| formula | case | functional | remark | total electron-impact ionization cross section at 70 eV [Å²] | total electron-impact ionization cross section at 100 eV [Å²] | total electron-impact ionization cross section at 200 eV [Å²] | total electron-impact ionization cross section at 500 eV [Å²] | total electron-impact ionization cross section at 1000 eV [Å²] |
|---|---|---|---|---|---|---|---|---|
| gaseous BH2(NiPr2) | name: (diisopropylamino)borane | binary-encounter-Bethe (BEB) theory on G0W0 levels//ωB97X-D3(BJ) | not checked against measurements | 22.3 | 21.6 | 17.0 | 9.90 | 5.98 |
| gaseous As(OEt)3 | name: triethoxyarsine | binary-encounter-Bethe (BEB) theory on G0W0 levels//ωB97X-D3(BJ) | not checked against measurements | 26.4 | 26.0 | 21.0 | 12.4 | 7.57 |
| gaseous TiOI | name: iodooxotitanium | binary-encounter-Bethe (BEB) theory on G0W0 levels//ωB97X-D3(BJ) | not checked against measurements | 11.1 | 10.6 | 8.28 | 4.84 | 2.94 |
| gaseous BBr2 | name: boron dibromide | binary-encounter-Bethe (BEB) theory on G0W0 levels//ωB97X-D3(BJ) | not checked against measurements | 10.2 | 9.55 | 7.11 | 3.97 | 2.36 |
| gaseous Ti(iPr)Cl3 | name: trichloro(isopropyl)titanium | binary-encounter-Bethe (BEB) theory on G0W0 levels//ωB97X-D3(BJ) | not checked against measurements | 22.4 | 21.7 | 17.0 | 9.84 | 5.94 |
| gaseous GaI3 | name: gallium triiodide | binary-encounter-Bethe (BEB) theory on G0W0 levels//ωB97X-D3(BJ) | not checked against measurements | 18.7 | 17.2 | 12.7 | 7.21 | 4.36 |
| gaseous WOBr2 | name: dibromooxotungsten | binary-encounter-Bethe (BEB) theory on G0W0 levels//ωB97X-D3(BJ) | not checked against measurements; a ground state's spin is unsure | 14.6 | 14.0 | 10.9 | 6.30 | 3.80 |
| gaseous VCl3(OtBu) | name: (tert-butoxo)trichlorovanadium | binary-encounter-Bethe (BEB) theory on Hartree-Fock orbitals with an ωB97M-V threshold | not checked against measurements; its ionization threshold is unsure | 22.6 | 22.3 | 18.0 | 10.7 | 6.51 |
| gaseous TaCl4(OPh) | name: tetrachloro(phenoxo)tantalum | binary-encounter-Bethe (BEB) theory on G0W0 levels//ωB97X-D3(BJ) | not checked against measurements | 32.8 | 31.8 | 25.0 | 14.6 | 8.79 |
| gaseous SbMe3 | name: trimethylantimony | binary-encounter-Bethe (BEB) theory on G0W0 levels//ωB97X-D3(BJ) | not checked against measurements | 15.0 | 14.1 | 10.7 | 6.03 | 3.59 |
| gaseous PMe2(NiPr2) | name: (diisopropylamino)dimethylphosphine | binary-encounter-Bethe (BEB) theory on G0W0 levels//ωB97X-D3(BJ) | not checked against measurements | 30.9 | 29.7 | 23.1 | 13.4 | 8.04 |
| gaseous SbH2(SMe) | name: dihydrido(methanethiolato)antimony | binary-encounter-Bethe (BEB) theory on G0W0 levels//ωB97X-D3(BJ) | not checked against measurements | 13.0 | 12.0 | 8.87 | 4.92 | 2.91 |
| gaseous SiH(NCO) | name: hydrido(isocyanato)silicon | binary-encounter-Bethe (BEB) theory on G0W0 levels//ωB97X-D3(BJ) | not checked against measurements | 8.40 | 8.19 | 6.56 | 3.88 | 2.37 |
| gaseous TiCl3(NMe2) | name: trichloro(dimethylamido)titanium | binary-encounter-Bethe (BEB) theory on G0W0 levels//ωB97X-D3(BJ) | not checked against measurements | 21.9 | 21.2 | 16.7 | 9.71 | 5.86 |
| gaseous NbCl5(PMe3) | name: pentachloro(trimethylphosphine)niobium | binary-encounter-Bethe (BEB) theory on Hartree-Fock orbitals with an ωB97M-V threshold | not checked against measurements | 30.3 | 29.3 | 22.9 | 13.2 | 7.98 |
| gaseous TeH(OtBu) | name: (tert-butoxo)hydridotellurium | binary-encounter-Bethe (BEB) theory on Hartree-Fock orbitals with an ωB97M-V threshold | not checked against measurements | 16.9 | 16.4 | 12.9 | 7.48 | 4.52 |
| gaseous Sn(NH2)4 | name: tetraamidotin | binary-encounter-Bethe (BEB) theory on G0W0 levels//ωB97X-D3(BJ) | not checked against measurements | 15.3 | 14.8 | 11.8 | 6.88 | 4.16 |
| gaseous SiClBrI2 | name: bromochlorodiiodosilane | binary-encounter-Bethe (BEB) theory on G0W0 levels//ωB97X-D3(BJ) | not checked against measurements | 20.9 | 19.3 | 14.1 | 7.79 | 4.60 |
| gaseous AuMe(PH3) | name: methyl(phosphine)gold | binary-encounter-Bethe (BEB) theory on G0W0 levels//ωB97X-D3(BJ) | not checked against measurements | 15.7 | 15.1 | 11.8 | 6.92 | 4.18 |
| gaseous MgF(NH2) | name: amidofluoromagnesium | binary-encounter-Bethe (BEB) theory on G0W0 levels//ωB97X-D3(BJ) | not checked against measurements | 6.61 | 6.54 | 5.37 | 3.26 | 2.00 |
| gaseous GaMe3(py) | name: trimethyl(pyridine)gallium | binary-encounter-Bethe (BEB) theory on Hartree-Fock orbitals with an ωB97M-V threshold | not checked against measurements | 23.9 | 23.4 | 18.7 | 11.2 | 6.87 |